Computed values

[B3LYP] cubic PZO: computed smallest direct gap = 3.93 eV, theoretical density = 7.84 g cm⁻³, ΔE vs. competing phases = 106 meV/atom [measured: density 7.9826 g/cm³ (cubic perovskite, 520 K, X-ray density from lattice constant)]
[r²SCAN] Sc3SnN2 [P63/mmc]: total magnetic moment per atom = 0.00 Bohr magnetons per atom
[r²SCAN] BaAlH5 [Pmn21], (010) surface: depth of the conduction band minimum below the vacuum level in semilocal DFT = 3.19 eV, E_vac − E_VBM (semilocal DFT) = 6.73 eV
[r²SCAN] tetragonal FeCo4 [I4/m]: bulk modulus B = 204 GPa
[HSEsol] orthorhombic BaZn2O3 [Cmc2_1]: computed smallest direct gap = 3.55 eV, theoretical density = 6.02 g cm⁻³, ΔE vs. competing phases = 9 meV/atom
[r²SCAN] hexagonal Zr5Pb3Sn(10-10) surface [P6_3/mcm] (remark: on (10−10), with the saddle 0.20 eV below the gas): energy barrier for dissociating gaseous H2 on the surface (r²SCAN) = 0 eV
[HSE] rhombohedral Bi2TeS2 [R3m]: computed smallest direct gap = 1.15 eV
[HSE] NaAlSi2O6 jadeite: computed smallest direct gap = 7.50 eV
[r²SCAN] orthorhombic NdTh2N3 [Fddd]: atomic volume = 17.2 Å³/atom
[r2SCAN, with HSE06's ε∞] cuspidine-type Gd4Ga2O9: frequency of the highest optical mode at the Γ point (LO–TO splitting included) = 794 1/cm
[r²SCAN] zircon-type yttrium arsenate, Co_i: volume change on inserting one Co atom = 14.6 Å^3
[HSE] rhombohedral CdAl4As4Se [R3m]: hole Fermi surface complexity factor (HSE06) = 1.0, HSE06 hole effective mass along the lightest direction = 0.47 m_e, largest principal hole effective mass (HSE06) = 2.53 m_e, minimum vertical separation between the two highest valence bands near the VBM (HSE06) = 0.06 eV, assured HSE06 complexity factor for holes = 1.0, assured hole density-of-states effective mass (HSE06) = 0.63 m_e
[r²SCAN] tetragonal Zr3TiCu2 [P4mm]: elongation of the equilibrium crystal habit = 1, Wulff shape flatness = 1.107, fraction of the Wulff shape covered by the predominant {hkl} family = 42 %, area-weighted mean surface energy from the Wulff construction = 1.87 J/m^2, energy of formation of a 5 nm nanocrystal = 0.157 eV atom⁻¹, Wulff shape sphericity Ψ = 0.96
[G0W0 from r2SCAN, before the exciton] spinel zinc gallate [Fd-3m]: computed fundamental gap from G0W0 without electron–hole interaction = 5.06 eV
[GGA-PBEsol] tetragonal Fe5Si2B [I4/mcm]: theoretical density = 7.17 g cm⁻³, ΔE vs. competing phases = 56 meV/atom, total DOS at the Fermi energy = 0.94 per eV per atom
[r²SCAN] K4Zr5O12 [P-3m1]: electron polaron level below the CBM = 1.18 eV, E_ST (electron) = 0.40 eV, Zr-site electron polaron level below the conduction band edge = 1.18 eV